Calculated properties

According to r²SCAN, monoclinic KCaBO3 (C2/m) has an electrons per atom (filled shells, K 3p) of 5.9, a band centre from the valence band top (filled shells, K 3p) of -12.15 eV, an electrons per atom (filled shells, B 2p) of 1.1, a band centre from the valence band top (filled shells, B 2p) of -3.83 eV, an electrons per atom (filled shells, O 2p) of 5.1 and a band centre from the valence band top (filled shells, O 2p) of -2.14 eV.

At the r²SCAN level, orthorhombic DyTmAg2Se4 (Cmm2) shows an energy of formation of -1.4 eV/atom.

According to r²SCAN+rVV10, triclinic C14H32Br6P2Se (P-1) has a bulk modulus of 14 GPa.

According to r²SCAN+rVV10, tetragonal La5AlS4 (I4/m) has a nearest neighbours (La–S) of 2.94 Å and a nearest neighbours (La–Al) of 2.98 Å.